Task: estimate the B2GP-PLYP-D3(BJ)//ωB97X-D3(BJ) result for gaseous Ta(NEt)I3 (name: (ethylimido)triiodotantalum) (remark: not checked against measurements; probably a little low, as the bonds to iodine come out too short).
Answer: E(neutral) − E(anion) with both at the neutral equilibrium geometry 1.11 eV and VDE (anion) 1.63 eV

Q: What does r2SCAN-D4//ωB97X-D3(BJ) give for gaseous AlClBr2 (name: dibromochloroaluminium) (remark: not checked against measurements)?
A: The E(neutral) − E(anion) with both at the neutral equilibrium geometry is 0.27 eV, the EA_ad is 1.60 eV and the VDE (anion) is 2.74 eV.

Q: What does B2GP-PLYP-D3(BJ)//ωB97X-D3(BJ) give for gaseous RuO(OH)2 (name: dihydroxooxoruthenium) (remark: not checked against measurements; a ground state's spin is unsure)?
A: The E(neutral) − E(anion) with both at the neutral equilibrium geometry is 1.86 eV and the EA_ad is 2.06 eV.

Q: What does B2GP-PLYP-D3(BJ)//ωB97X-D3(BJ) give for gaseous MoBr(CO) (name: bromo(carbonyl)molybdenum) (remark: not checked against measurements; spin-contaminated)?
A: The E(neutral) − E(anion) with both at the neutral equilibrium geometry is 1.05 eV.

Task: estimate the PBE0-D3(BJ)//ωB97X-D3(BJ) result for gaseous [GaI3]2 (name: gallium triiodide dimer) (remark: not checked against measurements; probably a little low, as the bonds to iodine come out too short).
Answer: E(neutral) − E(anion) with both at the neutral equilibrium geometry 1.77 eV and vertical detachment energy of the rearranged anion 4.23 eV

Q: What does B2GP-PLYP-D3(BJ)//ωB97X-D3(BJ) give for gaseous Mo(CO)(NO) (name: carbonyl(nitrosyl)molybdenum) (remark: not checked against measurements; the double hybrid and the other functionals disagree; a ground state's spin is unsure; spin-contaminated)?
A: The E(neutral) − E(anion) with both at the neutral equilibrium geometry is 1.92 eV and the EA_ad is 1.95 eV.

Task: estimate the B2GP-PLYP-D3(BJ)//ωB97X-D3(BJ) result for gaseous RhO3 (name: rhodium trioxide) (remark: not checked against measurements; the double hybrid and the other functionals disagree).
Answer: E(neutral) − E(anion) with both at the neutral equilibrium geometry 4.62 eV, EA_ad 4.83 eV and VDE (anion) 4.99 eV

Q: What does ωB97M-V//ωB97X-D3(BJ) give for gaseous TaI3 (name: tantalum triiodide) (remark: not checked against measurements; a ground state's spin is unsure; probably a little low, as the bonds to iodine come out too short)?
A: The E(neutral) − E(anion) with both at the neutral equilibrium geometry is 1.81 eV.